Computed values

At the GGA-PBEsol level, a Mo1 N1 Ti1(110) slab (I4₁md, #109) (5.9-Å-thick slab) shows a work function Φ of 3.60 eV.
At the GGA-PBEsol level, neutral Mo on the vanadium site in Mo2 O6 V1 (P4₂/mnm, #136) (36 atoms per supercell, pure elements as reference) (remark: doubtful) shows a defect formation energy of 1.75 eV.
At the GGA-PBEsol level, a (001) thin film of Co2 Sc3 Zr2 (thickness t ≈ 15 Å (ordered-cell indices), Lu substitution at the outermost Sc sites) shows a ⟨d_NN⟩ of 2.531 Å, a vertical height h between the lowest and highest atoms of 13.81 Å and a d_NN between a substituted site and the rest of the film of 2.541 Å.
At the HSE level, Br substituting for Se in CsCo2Se2 (I4/mmm) (1 in 10) (remark: doubtful: it includes the strain energy of another functional's geometry) shows a substitutional energy of -0.33 eV.
According to r²SCAN, neutral Ti on the vanadium site in O6 Ti2 V1 (P4₂/mnm, #136) (36 atoms per supercell, pure elements as reference) (remark: doubtful: it includes the strain energy of another functional's geometry) has a defect formation energy of -2.42 eV.
At the LDA level, a TiSi2-type RuAl₂(100) slab (3.5-Å-thick slab) shows a work function Φ of 3.88 eV.
At the MACE-MPA-0 (machine-learned potential) level, Mg3 Rh4 W1 (I4/mmm, #139) shows a ΔH_f of -0.45 eV/atom.
At the HSE level, β-NiMn shows an electronic density of states near the Fermi level (within about 0.4 eV) of 0.130 states/eV per atom, a spin polarisation in the vicinity of the Fermi level of 98.39 % and a highest spin moment of any atom of 4.072 Bohr magnetons.
According to GGA-PBEsol, a vanadium sesquioxide(100) slab (C2/m, #12) (5.0-Å-thick slab) has an electronic density of states near the Fermi level (within about 0.2 eV) of 0.574 states/eV per atom.
According to HISS, an Ag2 Co3 Cu2(100) slab (I4mm, #107) (5.3-Å-thick slab) has a work function Φ of 4.33 eV.
At the LDA level, a substitutional P impurity at the As site in As1 F1 O1 (Cc, #9) (substituted fraction x = 1/12) shows a computed largest gap near E_F of 3.648 eV and a computed gap between the highest occupied and lowest unoccupied levels of 3.648 eV.
At the HSE06+D3(BJ) level, a substitutional Se impurity at the Te site in S1 Te1 Ti1 (P2/m, #10) (substituted fraction x = 1/8) shows an electronic density of states near the Fermi level (within about 0.4 eV) of 0.205 states/eV per atom.
At the LDA level, a platinum(II,IV) oxide(111) slab (Pm3̄n, #223) (6.4-Å-thick slab) shows a work function Φ of 5.85 eV.
At the HSE level, CuMnBiSe3 (P21/m) (remark: not the ground state) shows a computed bandgap of 0.76 eV.
At the HSE level, a substitutional Ni impurity at the Fe site in F1 Fe1 O4 S1 (C2/c, #15) (substituted fraction x = 1/4) (remark: not the ground state; doubtful: the cell isn't fully relaxed) shows a computed largest gap near E_F of 1.842 eV, a computed gap between the highest occupied and lowest unoccupied levels of 1.842 eV, a total magnetic moment per cell of 16 Bohr magnetons and a highest spin moment of any atom of 4.244 Bohr magnetons.
At the r²SCAN level, a neutral Mo vacancy (site 1 of 3) in ordered Ta₂W₀.₅Mo₂.₅ (P4/mmm, #123) (40-site supercell) shows an electronic density of states near the Fermi level (within about 0.4 eV) of 0.640 states/eV per atom.
According to MACE-MPA-0 (machine-learned potential), Si4 Ta3 Zr2 (P2₁/c, #14) has an elastic Debye temperature θ_D of 451.8 K.
According to r²SCAN, neutral As on the Al site (site 5 of 5) in Al5 As5 In1 Sb1 (Pm, #6) (24-site supercell) has a mean outward displacement of first-shell atoms from the defect site of 0.146 Å and a largest atomic shift in the host crystal of 0.166 Å.
At the PBEsol+DMFT level, As1 Fe1 K1 (P4/nmm, #129) shows a highest long-lived on-site d-electron moment in the paramagnetic (PM) phase of 0.637 Bohr magnetons, an instantaneous d-shell moment (maximum over sites) of 1.888 Bohr magnetons and a ratio of the quasiparticle effective mass to the band mass of 1.698.
At the HSE level, an Au1 Pt1 Ti1(110) slab (I4mm, #107) (11.8-Å-thick slab) shows an electronic density of states near the Fermi level (within about 0.2 eV) of 0.393 states/eV per atom.
At the r2SCAN+rVV10 level, a neutral Ta-on-Fe antisite in Mg2FeTaO6 (R3) (40-atom cell) (remark: not the ground state) shows a total magnetic moment per cell of 13 Bohr magnetons and a highest spin moment of any atom of 3.655 Bohr magnetons.
According to r²SCAN, Ge substituting for In in Zn2InAl3O8 (R-3m) (1 in 4) has an a of 5.779 Å, a unit-cell edge length c of 14.72 Å, a mean dopant–neighbour distance over the 6 closest atoms of 1.913 Å and a ΔV_atom/V_atom of -0.790 %.
According to GGA-PBEsol, a substitutional Cu impurity at the Co site in Co1 Sb3 Zr5 (P6₃/mcm, #193) (substituted fraction x = 1/4) has a substitutional energy of -0.08 eV.
At the r²SCAN level, a neutral Si vacancy (10-fold site) in Si3 Y5 (I4/mcm, #140) (Y-rich case, periodic cell with 32 atoms) shows a defect formation energy of 1.51 eV.